Formula, Symmetry, System, Method, Remark, Result
Ti3Ir2NiIn2Al, #38, "(010) facet, 19.0 Å film", HSE12, doubtful: it includes the strain energy of another functional's geometry, γ_surf 2.12 J/m2
TaGeSb, P4/nmm, "(100) surface, 7.4 Å film", hybrid DFT (HSE06), -, calculated band-gap energy 0.00 eV
SrCu2O3, #65, "Hf on the Sr site, 1 in 6", r²SCAN+rVV10, doubtful: it includes the strain energy of another functional's geometry, ΔE_sub -1.13 eV
HfZrBiSb, #164, "Ge on the Sb site (next to 6 Zr), 1 in 8", DFT (r2SCAN), -, electronic density of states near the Fermi level (within about 0.4 eV) 0.388 states/eV per atom